amorphous HfO2 with 6.7 OH per 100 Å² of surface, Hf(NO3)4 adsorbed on a full inhibitor layer of butanethiol (bound by BuSH + OH* → C4H9S* + H2O; 3.3 per nm²), 1.19 nm² cell
functional: HSE06-D3(BJ)//r²SCAN+rVV10
remark: not checked against measurements; includes a rearrangement of the surface; one patch of a glass that a learned potential made
adsorption energy for molecular (undissociated) adsorption, negative if favorable: -1.16 eV